Simulation summary

formula  symmetry  theory  result
Sc4Ru5Al  P4/mmm  DFT (r2SCAN)  interband ε2 (3 eV) 12; interband ε2 (5 eV) 13
Sr2Au4SnGe3  P-4m2  DFT (r2SCAN)  interband ε2 (0.5 eV) 84; interband ε2 (0.75 eV) 39; interband ε2 (1 eV) 21; interband ε2 (1.25 eV) 19; interband ε2 (1.5 eV) 14; interband ε2 (2 eV) 10
Mg7Rh2In2  Immm  DFT (r2SCAN)  interband ε2 (3 eV) 14; interband ε2 (5 eV) 3.8
Sc5CoIn4  P4/mmm  DFT (r2SCAN)  interband ε2 (0.5 eV) 41; interband ε2 (0.75 eV) 32; interband ε2 (1 eV) 25; interband ε2 (1.25 eV) 20; interband ε2 (1.5 eV) 16; interband ε2 (2 eV) 16
La2PtAuGe4  Amm2  DFT (r2SCAN)  interband ε2 (3 eV) 14; interband ε2 (5 eV) 8.2
Sc2Zn17  R-3m  DFT (r2SCAN)  interband ε2 (0.5 eV) 106; interband ε2 (0.75 eV) 73; interband ε2 (1 eV) 39; interband ε2 (1.25 eV) 26; interband ε2 (1.5 eV) 28; interband ε2 (2 eV) 26
Y4P2SeS  P2/m  DFT (r2SCAN)  interband ε2 (0.5 eV) 2.8; interband ε2 (0.75 eV) 2.0; interband ε2 (1 eV) 6.5; interband ε2 (1.25 eV) 3.0; interband ε2 (1.5 eV) 1.5; interband ε2 (2 eV) 0.85
ScMgAuAl  F-43m  DFT (r2SCAN)  interband ε2 (0.5 eV) 21; interband ε2 (0.75 eV) 29; interband ε2 (1 eV) 38; interband ε2 (1.25 eV) 28; interband ε2 (1.5 eV) 16; interband ε2 (2 eV) 11
PrPtGa  Pnma  DFT (r2SCAN)  interband ε2 (3 eV) 9.4; interband ε2 (5 eV) 8.5
La3CuO  Pnma  DFT (r2SCAN)  interband ε2 (0.5 eV) 63; interband ε2 (0.75 eV) 49; interband ε2 (1 eV) 39; interband ε2 (1.25 eV) 34; interband ε2 (1.5 eV) 29; interband ε2 (2 eV) 16
Ba2Mg3Cd  P6_3/mmc  DFT (r2SCAN)  interband ε2 (0.5 eV) 54; interband ε2 (0.75 eV) 50; interband ε2 (1 eV) 45; interband ε2 (1.25 eV) 27; interband ε2 (1.5 eV) 27; interband ε2 (2 eV) 12
Ta3VMo4  P4/mmm  DFT (r2SCAN)  interband ε2 (3 eV) 20; interband ε2 (5 eV) 17
LaYC3  I213  DFT (r2SCAN)  interband ε2 (3 eV) 4.6; interband ε2 (5 eV) 6.4
Ba2MgGa4Sn3  P-4m2  DFT (r2SCAN)  interband ε2 (0.5 eV) 45; interband ε2 (0.75 eV) 38; interband ε2 (1 eV) 32; interband ε2 (1.25 eV) 29; interband ε2 (1.5 eV) 28; interband ε2 (2 eV) 23
Ca3Ru4Si4  I-43m  DFT (r2SCAN)  interband ε2 (0.5 eV) 54; interband ε2 (0.75 eV) 48; interband ε2 (1 eV) 51; interband ε2 (1.25 eV) 30; interband ε2 (1.5 eV) 18; interband ε2 (2 eV) 9.9
Ca2AuAl3  P6_3/mmc  DFT (r2SCAN)  interband ε2 (3 eV) 14; interband ε2 (5 eV) 6.4